Simulation summary

When a sheet of Cr2BrCl5 is calculated with DFT (PBE), the maximum site-projected spin moment is 2.702 Bohr magnetons.
When tetragonal Cr₂ZnO₄ [I4₁/amd] is calculated with DFT (PBE), the maximum site-projected spin moment is 2.744 Bohr magnetons.
When cubic CrKRbCsF₆ [F4̄3m] is calculated with PBEsol+U, the maximum site-projected spin moment is 2.468 Bohr magnetons, the Voigt–Reuss–Hill shear modulus is 9.52 GPa, the Young's modulus E in the Hill approximation is 26.53 GPa, the maximum phonon frequency at Γ (simulation cell) is 535.6 1/cm, the ν_H is 0.393 and the polycrystalline longitudinal elastic wave velocity v_l is 3.657 km/s.
When a two-dimensional crystal of rhombohedral NiClBr [R3m] (2 layers) is calculated with hybrid DFT (HSE06), the maximum site-projected spin moment is 1.569 Bohr magnetons.